{"formula": "monoclinic Bi3SbSe2Te4", "sg": "Pm, no. 6", "xc": "r2SCAN+rVV10", "remark": "doubtful: it includes the strain energy of another functional's geometry", "ΔEf [eV/atom]": -0.3}
{"formula": "rhombohedral KMg2BO3Cl2", "sg": "R32, no. 155", "xc": "MS-B86bl", "ΔEf [eV/atom]": -2.4}